Formula  Space group  System  Functional  Remark  Highest-frequency Γ mode without LO–TO splitting [1/cm]
SrAl2Te4  I422  -2.25% biaxial strain in the (001) plane  r2SCAN meta-GGA  without LO-TO splitting  352